First-principles data

With DFT (r2SCAN), we obtain for Au2In3 (P63/mmc) a main component Vzz of the EFG tensor at Au of -12.5 ×10²¹ V/m², a (Vxx − Vyy)/Vzz at the Au site of 0.00, an Au quadrupolar coupling constant CQ (absolute value) of 166 MHz and a highest-frequency Au NQR line of 82.8 MHz.